Computed values

1. Ga4As3Sb in R3m, -2.4% biaxial strain in the (0001) plane: LDA energy relative to the unstrained cell 13.42 meV/atom, mean in-plane stress, positive in tension -3.927 GPa
2. GaB5P6 in Cm, No. 8, +1.5% biaxial strain in the (001) plane: GFN1-xTB (tight binding) energy relative to the unstrained cell 6.023 meV/atom, mean in-plane stress, positive in tension 4.574 GPa
3. CsCdI2Br in Pmmm, +2.4% uniaxial strain along [010]: PBEsol energy relative to the unstrained cell 2.527 meV/atom, uniaxial stress, positive in tension 0.916 GPa
4. SnGe7Si4 in Cm, No. 8, -2.25% biaxial strain in the (010) plane: GFN1-xTB (tight binding) energy relative to the unstrained cell 10.30 meV/atom, mean in-plane stress, positive in tension -2.966 GPa
5. 2H delafossite AgCoO2, +0.75% biaxial strain in the (0001) plane: SevenNet-0 (machine-learned potential) energy relative to the unstrained cell 0.980 meV/atom, mean in-plane stress, positive in tension 1.764 GPa
6. ordered Ga0.5Al0.5Sb0.25P0.25As0.5 in Aem2, No. 39, -4.5% biaxial strain in the (010) plane, other dimensions held: MACE-MPA-0 (machine-learned potential) energy relative to the unstrained cell 56.74 meV/atom, mean in-plane stress, positive in tension -9.201 GPa
7. CoPtNi2Si4 in Pm, +1.2% biaxial strain in the (001) plane: GFN1-xTB (tight binding) (remark: doubtful: it relaxed to a cell whose proportions differ from the given one's by over 8%) energy relative to the unstrained cell 2.226 meV/atom, mean in-plane stress, positive in tension 2.111 GPa
8. 1T-HfS2 in P-3m1, No. 164, +0.8% biaxial strain in the (0001) plane: PBE+D3(BJ) energy relative to the unstrained cell 1.337 meV/atom, mean in-plane stress, positive in tension 1.326 GPa
9. InAlP2 in P-4m2, -0.5% uniaxial strain along [001]: revPBE+D3(BJ) energy relative to the unstrained cell 0.117 meV/atom, uniaxial stress, positive in tension -0.294 GPa
10. Bi3SbTe6 in R3m, No. 160, -0.5% biaxial strain in the (0001) plane: GFN1-xTB (tight binding) energy relative to the unstrained cell 0.278 meV/atom, mean in-plane stress, positive in tension -0.296 GPa
11. Ni2GaSb in Pmn2_1, No. 31, +2.4% uniaxial strain along [001], other dimensions held: MACE-MPA-0 (machine-learned potential) energy relative to the unstrained cell 2.170 meV/atom, uniaxial stress, positive in tension 1.854 GPa
12. MgCdZnO3 in Cm, No. 8, +2% uniaxial strain along [001]: PBEsol energy relative to the unstrained cell 0.666 meV/atom, uniaxial stress, positive in tension 0.944 GPa
13. AgTaO3 in R-3c, No. 167, +1.5% uniaxial strain along [1-100]: PBEsol energy relative to the unstrained cell 1.482 meV/atom, uniaxial stress, positive in tension 2.794 GPa
14. B2NAs in P-4m2, -1% uniaxial strain along [001]: WC energy relative to the unstrained cell 1.153 meV/atom, uniaxial stress, positive in tension -3.894 GPa
15. TaNb5N6 in Pmm2, +2% uniaxial strain along [100], other dimensions held: MACE-MPA-0 (machine-learned potential) energy relative to the unstrained cell 8.663 meV/atom, uniaxial stress, positive in tension 12.46 GPa
16. ordered Mg0.25Zn0.75Se in P3m1, No. 156, +4.5% biaxial strain in the (0001) plane, other dimensions held: PBE energy relative to the unstrained cell 32.31 meV/atom, mean in-plane stress, positive in tension 4.670 GPa
17. ordered In0.4Ga0.2Al0.4P in Cm, No. 8, -2% biaxial strain in the (010) plane: PBE energy relative to the unstrained cell 8.737 meV/atom, mean in-plane stress, positive in tension -3.051 GPa
18. ordered Ga0.75Al0.25N in P-43m, No. 215, -0.8% biaxial strain in the (001) plane: PET-MAD-S 1.6+D3(BJ) (machine-learned potential) energy relative to the unstrained cell 1.207 meV/atom, mean in-plane stress, positive in tension -2.250 GPa
19. TiO2 in Pnma, +1.5% biaxial strain in the (010) plane: PBEsol energy relative to the unstrained cell 4.398 meV/atom, mean in-plane stress, positive in tension 3.045 GPa
20. GaAs, -0.8% biaxial strain in the (001) plane: PW91 energy relative to the unstrained cell 1.008 meV/atom, mean in-plane stress, positive in tension -0.871 GPa
21. BaHfN2 in R3m, -1.2% biaxial strain in the (0001) plane: PET-MAD-S 1.6+D3(BJ) (machine-learned potential) energy relative to the unstrained cell 3.551 meV/atom, mean in-plane stress, positive in tension -2.494 GPa
22. Ti2Si3C5 in R3m, No. 160, +1.6% uniaxial strain along [1-100], other dimensions held: PBEsol energy relative to the unstrained cell 3.216 meV/atom, uniaxial stress, positive in tension 5.736 GPa
23. TiW in Cmmm, No. 65, -2% biaxial strain in the (001) plane: EAM (force field) energy relative to the unstrained cell 16.81 meV/atom, mean in-plane stress, positive in tension -8.333 GPa
24. NbWO4 in P2_1/c, No. 14, +1.5% shear strain between [010] and [001]: PET-OMAD-S (machine-learned potential) energy relative to the unstrained cell 0.254 meV/atom, shear stress 0.475 GPa